Si(111) surface with all other surface sites capped by H, reaction GaCl3(g) → GaCl2* + Cl* (dissociative adsorption) at two neighbouring top atoms (bare Si and bare Si), lateral cell area of 1.15 nm² | r²SCAN+rVV10 | change in zero-point energy from the separated reactants to the product 0.03 eV